Simulation summary

compound & symmetry & theory & lowest optical phonon at the zone centre (negative if imaginary) [cm⁻¹] \\
\hline
monoclinic ZrSnS4 & P2/m & LDA & 43.18 \\
orthorhombic CsPbClI2 & Pmmm & PET-OMat-S (machine-learned potential) & -32.45 \\